Simulation summary

Crystal; Space group; Functional; Electron effective mass m* [m0]
MgSc₂Te₄ (magnesium scandium telluride); R3̄m; r²SCAN+D3(BJ); 0.59